We ran SevenNet-l3i5 (machine-learned potential) on PtCo6CuAl8 in Pmmm and found that its K0 is 178 GPa. We ran SevenNet-0+D3(BJ) (machine-learned potential) on CdZn3O4 in Cm (P1 ordering, 46% unlike pairs) and found that its K0 is 128 GPa. In the lab, ScAlO3 (GdFeO3-type perovskite, Pnma) shows a bulk modulus of 218 GPa (isothermal, from high-pressure compression). When ScAlO3 in R32 (R3 order with 29% unlike pairs) is calculated with SevenNet-0 (machine-learned potential), the K0 is 198 GPa. We ran PET-OMAD-S (machine-learned potential) on ZrPtSi2 in Pmc21 and found that its K0 is 146 GPa.